| Compound | Theory | Remark | Reaction energy (electronic) [eV] | Free energy change of the reaction at 200 °C, 1 bar of each gas [eV] | Free energy change of the reaction at 300 °C, 1 bar of each gas [eV] | Free energy change of the reaction at 400 °C, 1 bar of each gas [eV] |
|---|---|---|---|---|---|---|
| reaction Ti(N(CH3)2)2Cl2(g) + 3/2 Si2H6(g) → TiSi2(s) + 2 CH3NCH2(g) + SiCl2(g) + 11/2 H2(g) | RPBE//rev-vdW-DF2 | this method missed its lab check, putting depositions too far uphill | 3.77 | -0.20 | -0.91 | -1.63 |